DFT results

We ran r2SCAN on a sheet of Hf₂Zr₂P₄I₃Cl (remark: doubtful: it includes the strain energy of another functional's geometry) and found that its energy of mixing from HfZrP2Cl2 and HfZrP2I2 as such sheets is 3.359 meV/atom.
When a sheet of Hf2Zr2P4ICl3 is calculated with WC (remark: doubtful: it includes the strain energy of another functional's geometry), the energy of mixing from HfZrP2Cl2 and HfZrP2I2 as such sheets is 0.698 meV/atom.